Calculated properties

clean anatase TiO2(101), S atom (bonded to H and C, and to Ti of the surface; donating an H bond to O) of intact adsorbed BuSH, surface coverage 0.86 nm⁻² by r2SCAN+rVV10 => bond length S-H 1.35 Å, bond length S-C 1.83 Å, bond length S-Ti (to the surface) 2.71 Å, hydrogen-bond length from H to its acceptor (donated to O) 2.24 Å, height above the adsorbate-free surface's top heavy atom 1.8 Å
Pt(111) (clean surface), S atom (bonded to H and C, and to Pt of the surface) of intact adsorbed EtSH, surface coverage 0.94 nm⁻² by r2SCAN+rVV10 => bond length S-H 1.35 Å, bond length S-C 1.84 Å, bond length S-Pt (to the surface) 2.27 Å, height above the adsorbate-free surface's top heavy atom 2.4 Å